Computed values

According to HSE06@PBE, a sheet of InGaTe2 (remark: doubtful) has an IP of 5.7 eV.

According to DFT (PBE), SnGeO$_{4}$ (#14) (+2% biaxial strain in the (001) plane) has a cell parameter a of 5.652 Å, a lattice parameter b of 4.787 Å, a cell length c of 5.522 Å, a density of 6.186 g cm⁻³, an average distance from each atom to its closest neighbor of 1.937 Å and a smallest first-neighbour distance of tin of 2.054 Å.

According to optB88-vdW, Ta$_{2}$O$_{5}$ (#65) has a ΔE relative to Pmmn of 0.00 meV atom⁻¹.

According to r2SCAN meta-GGA, W$_{2}$SSe$_{2}$Te (#156) (P3m1 order with 10% unlike pairs) (remark: doubtful: the gap is so narrow that the bands may be crossed or inverted) has a calculated band-gap energy of 0.1 eV.

At the DFT (PBEsol) level, Al$_{2}$NP (#123) shows a lowest zone-centre optic mode frequency (negative when imaginary) of -286.4 cm-1.

In experiments on HfTiO4 (orthorhombic, Pbcn), the refractive index is 2.2 (film, at 550 nm, annealed, XPS Hf:Ti 0.38:0.62). At the r2SCAN meta-GGA level, HfTiO$_{4}$ (#26) (-0.75% biaxial strain in the (100) plane) shows a lowest zone-centre optic mode frequency (negative when imaginary) of 34.29 cm-1, an average high-frequency dielectric constant of 3.458 and a static refractive index n(0) averaged over directions of 1.859.

According to DFT (PBEsol), Ti2WVO8 (Cmmm) (remark: not the ground state) has a magnetic moment per atom of 0.2 Bohr magnetons per atom.

According to DFT (PBEsol), TbTe$_{2}$ (#129) (+1.5% biaxial strain in the (001) plane) has a lattice strain perpendicular to the (001) planes of -0.986 %.